PBEsol run on CdZn3Be2Se2Te4 (C2), uniaxially strained by -1% along [100] finished: lowest zone-centre optic mode frequency (negative when imaginary) = 43.39 cm-1
PBEsol run on Ta2ZrCN2 (P3m1) finished: atomic volume = 11.1 A^3/atom
PBEsol run on NbMnPt2 (I4/mmm) (remark: not the ground state) finished: lowest zone-centre optic mode frequency (negative when imaginary) = 113.0 cm-1
r2SCAN run on Fe3Ti2Y (P4/mmm) (remark: without LO-TO splitting) finished: top zone-centre optical mode = 365 cm-1